Substitutional K on the Nb site (K_Nb) in NbN (niobium nitride) (P-6m2) (rich limits from the elemental reference phases or the onset of spontaneous vacancy formation, neglecting secondary compound phases) was studied in PBEsol on r2SCAN geometries (remark: not checked against measurements; a structure wasn't relaxed in its final electronic state), where its dissolution energy of K from bulk K (Nb-rich) equals 6.58 eV and its dissolution energy of K from bulk K (N-rich) equals 3.92 eV. Within HSE06 on r2SCAN geometries, an interstitial Rh in phosphosilicate glass, one P to every eight Si (ground-state site in each structural model, averaged over models) (remark: not checked against measurements; the glass is a bond-switching model) is found to have a (+2/+1) CTL above the VBM of 1.64 eV, a (+1/0) CTL above the VBM of 4.00 eV and a (0/−1) CTL above the VBM of 4.84 eV. Substitutional Zn on the Y site (Zn_Y) in cubic yttrium oxide (Ia-3) (Y site in a shell of 6 O, mean radius 2.28 Å, charge states +1 and 0 with net moments of 2 μB and 1 μB respectively) was studied in DD-r2SCAN (remark: the same atoms are lower as another defect; the host also self-traps holes; from an extrapolated curve; such barriers missed their lab check, and real ones can be far lower), where its classical barrier for hole capture at charge state 0 (configuration-coordinate diagram) equals 0.04 eV. Within r2SCAN + one-dimensional multiphonon theory with HSE06 coupling, substitutional Ta on the In site (Ta_In) in InP (indium phosphide) (N↑ − N↓ equivalent to 0 μB at q = +2 and 1 μB at q = +1) (remark: other routes probably dominate; such values missed their lab check badly, and real capture can be far faster) is found to have a hole-capture cross section of the +1 charge state at 300 K, direct multiphonon process of 3.6e-21 cm².